Simulation summary

| Compound | Space group | Case | Functional | Ionization potential [eV] |
|---|---|---|---|---|
| barium pyrophosphate(011) surface | #62 | terminated by a half layer of Ba over O, from the bulk band edges | HSE06 | 6.00 |
| SnP2O6 | P21/c | (110) surface, ending in O over O, P, 3 O, PO, SnO, PO and P, from the bulk band edges | r2SCAN+rVV10 | 7.63 |
| Mg7Ba6F26(011) surface | #71 | terminated by 2 F (out of BaF2) over 2 Mg, from the bulk band edges | r²SCAN | 8.63 |
| KCdZn2(BO3)2F | P-31c | (0001) surface, ending in KF over Zn, from the bulk band edges | r²SCAN | 5.00 |